DFT results

formula; system; functional; remark; result
Si(110) covered with hydrogen except at the reacting site; band of the antisymmetric Si-Cl stretch of Cl bonded to Si (2 modes per cell) at the reacting site after the step SiHCl3(g) → SiCl3* + H* (at two bonded surface atoms (bare Si and bare Si)), A_cell = 1.3 nm²; r²SCAN+rVV10; the product may have lower forms; "mean bond distance of the stretching bonds 2.050 Å; longitudinal Cartesian force constant between the bonded atoms 14.3 eV/Å²"
amorphous SiO2 with 4.1 OH/nm²; band of the C-H stretch of CH3 bonded to N (one mode per cell) at the reacting site after the step O-H* + SiMe3(NMe2) → O-SiMe2(NMe2)* + CH4, A_cell = 1.5 nm²; r²SCAN+rVV10; "one small patch, and a learned potential made the glass; the product may have lower forms"; mean bond distance of the stretching bonds 1.095 Å